When a single Ti adatom on monolayer 1T-ZrS2 is calculated with rev-vdW-DF2 (remark: the same calculation in r2SCAN+rVV10 missed its lab check on barriers; assumes that the spin changes freely along the path), the adatom migration barrier for hopping in the most favorable direction is 1.139 eV.

When an N atom (in C8H24N4Ta; bonded to 2 C and Ta; one of 2 alike) of reacted Ta(NMe2)5 (split into C8H24N4Ta (on Al and O) and C2H6N (on Al)) on bare α-Al2O3(0001) (coverage 0.73 per nm²) is calculated with HSE06 ΔSCF on r²SCAN+rVV10 geometries (remark: not checked against measurements; other products may be lower), the shift of the N 1s binding energy relative to N bonded to 2 C and Ta in gaseous Ta(NMe2)5, mean over 5 alike atoms is 0.98 eV.

We ran rev-vdW-DF2 on the band of the Si-O stretch of OH bonded to Si (mixed with the bend of OH bonded to Si; motion of the slab's own bonds; 6 modes per cell) at the reacting site after the step O-SiMe3* + [AlMe2(OiPr)]2 → O-Al2Me3(OiPr)2* + SiMe4 (earlier: SiMe3(NMe2) binds at O-H and loses NMe2 as HNMe2) on α-cristobalite SiO2(101) surface with 4.9 single silanol groups per nm² (1.6 nm² per periodic cell) (remark: the product may have lower forms) and found that its ⟨d⟩ of the stretching bonds is 1.642 Å.

We ran PBEsol ΔSCF on r²SCAN geometries on the point defect Ga_P in indium phosphide (charge +4, atom: P with 4 In at 2.55 to 2.72 Å and 1 Ga at 2.70 Å, 2.7 Å from the defect) (remark: such values missed their lab check, which had only other elements; one k-point can split like atoms by about 0.3 eV) and found that its P 2p core-level shift relative to the perfect crystal is 1.10 eV.

When the point defect Au_Ga in gallium arsenide (charge +1, spin 3/2, about C3v symmetry, nucleus: As with 4 Ga at 2.45 to 2.46 Å, 6.19 Å from the atom with the most spin, mean of 6 alike) is calculated with r²SCAN on HSE06 geometries (remark: the ground state is unsure; the isotropic part lacks core polarization; in a test radical the isotropic part was over 25% off the all-electron value), the ⁷⁵As isotropic hyperfine coupling constant a_iso is 6.15 MHz and the ⁷⁵As dipolar hyperfine coupling A_dip (A∥ = A_iso + 2A_dip) is 5.62 MHz.

When the reaction RhCp(CO)2* → RhCp(CO)* + CO* on Rh(100) is calculated with r²SCAN+rVV10//rev-vdW-DF2 (remark: the same calculation in rev-vdW-DF2 missed its lab check; an adsorbate's ring lies on the surface, and has nearly left its metal), the reaction barrier measured from the adsorbed reactant is 0.13 eV.

When the formation of CH3CHCH2* and H* from adsorbed CH3CH2CH2 on (010)-oriented ScSi with Sc/Si surface termination (Miller indices for c < a < b) is calculated with RPBE//rev-vdW-DF2 (remark: not checked against measurements), the reaction energy with each species adsorbed separately is 0.60 eV.

When Au on Si's site next to interstitial vanadium (V, which isn't a vacancy) in diamond cubic Si (space group Fd-3m) (charge +1, spin 1/2, about C2v symmetry, nucleus: V with 9 Si at 2.43 to 2.77 Å and 1 Au at 2.75 Å, part of the defect and with the most spin) is calculated with r²SCAN on HSE06 geometries (remark: not checked against measurements; the ground state is unsure; may be spin-contaminated), the ⁵¹V nuclear quadrupole coupling constant (NQCC) is 3.61 MHz.

We ran r²SCAN+rVV10 on a substrate-free HfO2 film 6 cation layers thick, cut parallel to the (111) plane of the monoclinic P21/c crystal (bare, doped with 2 N for O and 1 O vacancy per 49 Å² cell, dopants in the outermost cation layer) (remark: not checked against measurements; the k-mesh can miss a band edge) and found that its IE (dopant-side face) is 6.17 eV, its ionization potential on the side away from the dopants is 6.89 eV, its electron affinity (EA) at the face closest to the dopants is 2.30 eV, its electron affinity χ on the far side of the film is 3.02 eV and its calculated electronic band gap (counting any surface states) is 3.87 eV.

We ran HSE06-D3(BJ)//r²SCAN+rVV10 with a CCSD(T) cluster correction on the etch step (*N)2(*NH)SiH + HF(g) + HF(g) → (*N)(*NH)SiHF + *NH + HF(g) (HF breaking the Si-N back bond (to *N), with a second HF as the proton's relay) on β-Si3N4(0001) at 6.0 Si-H/nm² plus 6.0 NH/nm² (A_cell = 1.50 nm²) (remark: r2SCAN+rVV10 missed its lab check on barriers; a better way to the gas may need less) and found that its overall barrier height (greatest energy of any state above any preceding one, desorption steps included) is 0.90 eV.

When the reaction Si-Si + H2S → Si-SH + H-Si of one molecule with one Si-Si bond in hydrogenated amorphous silicon, with 10% H (modelled as H12Si108) (at one 2.39 Å bond picked for a low transition state, with the attacked Si bonded to 4 Si, and the leaving Si to 4 Si at angles of 94°, 120° and 124° to the bond) is calculated with r²SCAN on r²SCAN+rVV10 geometries (remark: not checked against measurements; a learned potential made the glass; some cells of the glass have a lower form), the energy of the molecular precursor state relative to the gas-phase molecule plus the empty glass is 0.35 eV.

When the (F_i + Mn_Ga) complex in gallium nitride (charge +1, spin 1, about Cs symmetry, nucleus: Ga with 4 N at 1.93 to 2.02 Å, 3.23 Å from the atom with the most spin) is calculated with DD-PBE0 on HSE06 geometries (remark: may be spin-contaminated; the isotropic part lacks core polarization), the gallium-69 contact hyperfine constant is 29.3 MHz and the axial hyperfine coupling constant b of ⁶⁹Ga (with A∥ = a + 2b) is 2.21 MHz.

We ran r²SCAN+rVV10 + harmonic transition-state theory on an O vacancy near the interface of an amorphous Al2O3 layer on a MoS2 monolayer (6.2 Å into the amorphous Al2O3 from interface 1, total charge +1, reaction: H in the O vacancy → the vacancy + H on a nearby anion) (remark: one path at one site in one model; only H's modes are counted; no tunnelling; not checked against measurements) and found that its forward kinetic isotope effect, kH/kD, at 125 °C is 1.6, its forward kinetic isotope effect, kH/kD, at 400 °C is 1.5, its kH/kD for the reverse reaction at 125 °C is 4.4 and its kH/kD for the reverse reaction at 400 °C is 2.5.

We ran HSEsol on Cl on O's site next to Zn on Ga's site in beta-Ga2O3 (space group C2/m) (in its lowest form at each charge) (remark: not checked against measurements) and found that its E(+1/0) - E_VBM is 0.49 eV, its linear pressure coefficient of ε(+1/0) − E_VBM is -14 meV/GPa and its rate of change with pressure of EC − ET for the (+1/0) level is 58 meV/GPa.

We ran HSE06 on the (P_Si + C_N) complex in orthorhombic disilicon dinitride oxide (space group Cmc21) (most favourable atomic arrangement for each defect charge) (remark: not checked against measurements) and found that its algebraically smallest eigenvalue of Pij, the elastic dipole tensor, in the 0 charge state (positive if the crystal expands) is -4.2 eV, its intermediate eigenvalue of the elastic dipole tensor in charge state 0 (positive for lattice expansion) is -0.3 eV and its largest eigenvalue of the defect force-dipole tensor at charge 0 (positive when the defect expands the lattice) is 1.4 eV.

We ran DD-RSH-CAM on the point defect Nb_Pb in tetragonal PTO (remark: a further charge may be stable) and found that its max. stable charge state q is 3 e and its lowest charge state that is stable is 0.00 e.